Simulation summary

Within ωB97M-V/SMD//B3LYP-D4 with no outer waters, the [Cu(C6H5O2)(H2O)3]⁺ cation in water (square pyramidal, doublet, ligand bound by 1 phenolic O and 1 phenolic OH, protonated at coordinated phenolic O; ligand, in any protonation state: catecholate) is found to have an intrinsic atomic orbital charge on Cu of 1.45 e, an intrinsic atomic orbital charge on the catecholate ligand of -0.69 e, a mean intrinsic atomic orbital charge per water ligand of 0.08 e, an intrinsic atomic orbital charge on the most positive H of 0.446 e and a spin population on Cu of 0.76. Within ωB97M-V/SMD//B3LYP-D4 with no outer waters, [Cu(C10H12N2O8)(H2O)]³⁻ dissolved in water (distorted trigonal bipyramidal, singlet, ligand bound by 2 amine N and 2 carboxyl O; ligand, in any protonation state: ethylenediaminetetraacetate) is found to have an intrinsic atomic orbital charge on Cu of 0.69 e, an intrinsic atomic orbital charge on the ethylenediaminetetraacetate ligand of -3.58 e, an intrinsic atomic orbital charge on the water ligand of -0.11 e and an intrinsic atomic orbital charge on the most positive H of 0.376 e. the [Cu(C3H5O3)(H2O)4]⁺ cation in water (octahedral, doublet, ligand bound by 1 alcohol OH and 1 carboxyl O, protonated at coordinated alcohol O; ligand, in any protonation state: L-lactate) was studied in ωB97M-V/SMD//B3LYP-D4 with no outer waters, where its intrinsic atomic orbital charge on Cu equals 1.45 e, its intrinsic atomic orbital charge on the L-lactate ligand equals -0.72 e, its mean intrinsic atomic orbital charge per water ligand equals 0.07 e, its intrinsic atomic orbital charge on the most positive H equals 0.440 e and its spin population on Cu equals 0.79. Within ωB97M-V/SMD//B3LYP-D4 with no outer waters, the [Cu(C3H3O4)(H2O)4]⁺ cation in water (square pyramidal, doublet, ligand bound by 1 carboxyl O, protonated at carboxyl O; ligand, in any protonation state: malonate) is found to have an intrinsic atomic orbital charge on Cu of 1.45 e, an intrinsic atomic orbital charge on the malonate ligand of -0.67 e, a mean intrinsic atomic orbital charge per water ligand of 0.05 e, an intrinsic atomic orbital charge on the most positive H of 0.445 e and a spin population on Cu of 0.77. Within ωB97M-V/SMD//B3LYP-D4 with no outer waters, [Cu(C3H2O4)(OH)(H2O)2]− in water (square pyramidal, doublet, ligand bound by 2 carboxyl O; ligand, in any protonation state: malonate) is found to have an intrinsic atomic orbital charge on Cu of 1.40 e, an intrinsic atomic orbital charge on the malonate ligand of -1.72 e, a mean intrinsic atomic orbital charge per water ligand of 0.05 e, an intrinsic atomic orbital charge on the hydroxide ligand of -0.79 e, an intrinsic atomic orbital charge on the most positive H of 0.432 e and a spin population on Cu of 0.73. aqueous [Cu(C7H6N2)(OH)(H2O)4]⁺ (octahedral, doublet, ligand bound by 1 ring N, protonated at ring N; ligand, in any protonation state: benzimidazole) was studied in ωB97M-V/SMD//B3LYP-D4 with no outer waters, where its intrinsic atomic orbital charge on Cu equals 1.40 e, its intrinsic atomic orbital charge on the benzimidazole ligand equals 0.15 e, its intrinsic atomic orbital charge on the hydroxide ligand equals -0.76 e, its mean intrinsic atomic orbital charge per water ligand equals 0.05 e, its intrinsic atomic orbital charge on the most positive H equals 0.424 e and its spin population on Cu equals 0.76. Within ωB97M-V/SMD//B3LYP-D4 with no outer waters, the [Cu(C7H5O2)(H2O)5]⁺ cation in water (octahedral, doublet, ligand bound by 1 carboxyl O; ligand, in any protonation state: benzoate) is found to have an intrinsic atomic orbital charge on Cu of 1.44 e, an intrinsic atomic orbital charge on the benzoate ligand of -0.71 e, a mean intrinsic atomic orbital charge per water ligand of 0.05 e, an intrinsic atomic orbital charge on the most positive H of 0.440 e and a spin population on Cu of 0.79. the neutral complex [Cu(C2H3O2)2(H2O)3] in water (square pyramidal, doublet, ligand bound by 2 carboxyl O; ligand, in any protonation state: acetate) was studied in ωB97M-V/SMD//B3LYP-D4 with no outer waters, where its intrinsic atomic orbital charge on Cu equals 1.42 e, its mean intrinsic atomic orbital charge per acetate ligand equals -0.72 e, its mean intrinsic atomic orbital charge per water ligand equals 0.01 e, its intrinsic atomic orbital charge on the most positive H equals 0.425 e and its spin population on Cu equals 0.76.